Calculated properties

crystal & case & functional & remark & transition level above valence band of amorphous InGa3Zn2O8 (-1/-2) [eV] \\
\hline
C on O's site near the interface of amorphous Al2O3 on amorphous InGa3Zn2O8 & 1.0 Å into the amorphous InGa3Zn2O8 from interface 1 & hybrid DFT (HSE06) & one site in one model; one charge is only metastable; the glass itself may hold the carrier; this method missed its lab check & 2.87 \\